SrLa2MnO6 [Cmcm]
functional: HSE06
E_form: -2.87 eV/atom

Y2TiVO6 [P2_1/c]
functional: r²SCAN+U
E_form: -3.47 eV/atom

RbTlI2Br2 [Pnna]
functional: HSE06
E_form: -0.95 eV/atom

Cu4SnTe4 [P1]
functional: r²SCAN+rVV10
E_form: -0.09 eV/atom

Mg2PdPt [I4/mmm]
functional: r2SCAN
E_form: -0.83 eV/atom

Pt2Cr3O7 [P3]
functional: r2SCAN
E_form: -1.67 eV/atom

Cu5MnGa6O13 [P-6m2]
functional: r²SCAN+U
E_form: -1.64 eV/atom

SiS (silicon monosulfide) [Cmcm]
functional: r²SCAN+rVV10
E_form: -0.49 eV/atom

NiMoO4 [I41md]
functional: r²SCAN+U
E_form: -1.66 eV/atom
measured: NiMoO4 (C2/m): formation enthalpy = -251.3 kcal/mol (298 K)

Cs2Au3 [Immm]
functional: r2SCAN
E_form: -0.34 eV/atom

tetragonal Mn3Ge [I4/mmm]
functional: r2SCAN
E_form: -0.16 eV/atom

Mg7MnV2O10 [C2/m]
functional: r²SCAN+U
E_form: -2.75 eV/atom